First-principles data

near-interface V_N–H defect in the Al$_{2}$SiO$_{5}$/GaN(0001) stack, Ga-face GaN(0001)/Al$_{2}$SiO$_{5}$, interface no. 1, 1.5 Å on the GaN side by r2SCAN meta-GGA (remark: one site in one model; the passivant doesn't stay bonded at the defect; its depth differs with its charge; this method missed its lab check) => O-H bond length (charge state +4) 0.992 Å, harmonic O-H stretch wavenumber (charge state +4) 3245 cm-1, anharmonic O-H stretch wavenumber (charge state +4) 2923 cm-1, harmonic O-D stretch wavenumber (charge state +4) 2363 cm-1, anharmonic O-D stretch wavenumber (charge state +4) 2195 cm-1
O vacancy with 2 H atoms added near the interface between amorphous SiO$_{2}$ and β-Ga$_{2}$O$_{3}$(-201), 1.0 Å deep, β-Ga$_{2}$O$_{3}$ side of interface 1 by r2SCAN meta-GGA (remark: one site in one model; the passivant doesn't stay bonded at the defect; this method missed its lab check) => O-H bond length (charge state +4) 0.969 Å, harmonic O-H stretch wavenumber (charge state +4) 3710 cm-1, anharmonic O-H stretch wavenumber (charge state +4) 3536 cm-1, harmonic O-D stretch wavenumber (charge state +4) 2701 cm-1, anharmonic O-D stretch wavenumber (charge state +4) 2608 cm-1
regular Si-Si bond with added H and OH near the interface of Si4O5N2 on Si(001), 0.1 Å from interface 2 on the amorphous Si$_{4}$O$_{5}$N$_{2}$ side by r2SCAN meta-GGA (remark: one site in one model; its depth differs with its charge; this method missed its lab check) => O-H bond length (charge state 0) 0.970 Å, harmonic O-H stretch wavenumber (charge state 0) 3560 cm-1, anharmonic O-H stretch wavenumber (charge state 0) 3303 cm-1, harmonic O-D stretch wavenumber (charge state 0) 2592 cm-1, anharmonic O-D stretch wavenumber (charge state 0) 2456 cm-1